First-principles data

Q: What does optB88-vdW on rev-vdW-DF2 geometries give for an ordered monolayer of the carboxylic acid C3H6O2 (R-COOH → RCOO* + ½ H2, R = ethyl) on clean Cu(111) single-crystal surface (4.55 molecules per nm², 1 per cell) (remark: not checked against measurements; noisy by about 0.05 eV)?
A: The substrate workfunction (WF) before SAM deposition is 5.07 eV.